DFT results

## La-Ag-Au-Sn compound La₂AgAu₃Sn₄ in P4̄m2, neutral Au on the La site (Au(La)), 30-atom cell, chemical potentials of the pure elements
SevenNet-0 (machine-learned potential) results
formation energy: 3.2 eV

## Ba3Mg2In7 in C2/m, neutral In vacancy (7-fold site), 36-atom cell, from the pure elements
HSE results
remark: doubtful: it includes the strain energy of another functional's geometry
formation energy: 1.1 eV